HSE06 predicts that a nitrogen vacancy in beta-silicon nitride (charge 0, spin 1/2, on the N site with 3 Si at a mean 1.73 Å, about Cs symmetry, nucleus: N with 3 Si at 1.73 to 1.74 Å, 1.74 Å from the atom with the most spin, mean of 2 alike) has an isotropic part of the nitrogen-14 hyperfine tensor of 17.8 MHz, a nitrogen-14 anisotropic hyperfine parameter (A∥ − a)/2 of 2.27 MHz, a ¹⁴N quadrupole coupling constant e²qQ/h of -2.28 MHz, an EFG asymmetry (Vxx − Vyy)/Vzz of 0.13, a net unpaired spin inside the atomic Voronoi polyhedron of 0.046 electrons and a s-projected spin magnetization within the atom's PAW sphere of 0.006 electrons.

r2SCAN on HSE06 geometries predicts that an aluminum vacancy in AlN (aluminum nitride) (charge -1, spin 1, about Cs symmetry, nucleus: N with 4 Al at 1.88 to 1.90 Å, 2.91 Å from the atom with the most spin, mean of 2 alike) (remark: in a test radical the isotropic part was over 25% off the all-electron value) has an isotropic part of the nitrogen-14 hyperfine tensor of 2.07 MHz and a nitrogen-14 anisotropic hyperfine parameter (A∥ − a)/2 of 1.13 MHz.